DFT results

- FeCoNi3 [Cmcm]: r2SCAN with spin–orbit coupling Fe orbital moment for magnetization along the c axis 0.054 μB, Fe orbital moment for magnetization along the a axis 0.053 μB
- orthorhombic MnFe₆Ge₆ [Immm, orthorhombic]: r2SCAN with spin–orbit coupling Mn orbital moment for magnetization along the b axis 0.024 μB, Mn orbital moment for magnetization along the c axis 0.022 μB
- Ca3Fe2O5Br2 [I4/mmm]: r2SCAN with spin–orbit coupling Fe orbital moment for magnetization along the c axis 0.016 μB, orbital magnetic moment of iron with spins along [110] 0.017 μB
- tetragonal TiMnRh₄Zn₂ [P4/mmm, tetragonal]: r2SCAN with spin–orbit coupling Mn orbital moment for magnetization along the b axis 0.026 μB, Mn orbital moment for magnetization along the a axis 0.027 μB
- tetragonal KLiFe₂P₂ [P4mm, tetragonal]: r2SCAN with spin–orbit coupling Fe orbital moment for magnetization along the c axis 0.046 μB, orbital magnetic moment of iron with spins along [110] 0.054 μB
- tetragonal Ti₃Fe₂Rh [P4/mmm, tetragonal]: r2SCAN with spin–orbit coupling Fe orbital moment for magnetization along the c axis 0.026 μB, Fe orbital moment for magnetization along the a axis 0.025 μB, Rh orbital moment for magnetization along the a axis 0.013 μB
- tetragonal LuFe₂B₂ [I4/mmm, tetragonal]: r2SCAN with spin–orbit coupling Lu orbital moment for magnetization along the c axis 0.010 μB, B orbital moment for magnetization along the c axis -0.004 μB, Lu orbital moment for magnetization along the a axis -0.006 μB
- tetragonal Ta₆MnFe [I4/mmm, tetragonal]: r2SCAN with spin–orbit coupling Mn orbital moment for magnetization along the c axis -0.003 μB